DFT results

[LDA on r2SCAN+rVV10 geometries] Si dopant on the Hf site at the 180° (010) domain wall in orthorhombic Pca2_1 HfO2, same tetragonal pattern either side, aligned polar layers, biaxial strain of +1% across the polar axis, charge state 0, defect position (0, 0, 0) relative to the non-polar parent cell, one defect per 53 Å² of wall (remark: not checked against measurements; the wall slides freely from some places; the wall is held partway through a step, so it depends on the defects' spacing): binding energy between defect and domain wall, Eb > 0 for attraction = 0.818 eV
[r2SCAN on r2SCAN+rVV10 geometries] N dopant on the O site at the 180° (010) domain wall in orthorhombic Pca2_1 HfO2, with the tetragonal pattern kept and the polar layers in register, at -2% biaxial strain across the polar axis, charge -1, defect at (0.25, 0.75, 0.25) of the non-polar parent's cell, 3-fold O site, one defect per 52 Å² of wall (remark: not checked against measurements; the wall slides freely from some places; the wall is held partway through a step, so it depends on the defects' spacing; uncorrected for its images' field, which can attract the wall): binding energy between defect and domain wall, Eb > 0 for attraction = 0.304 eV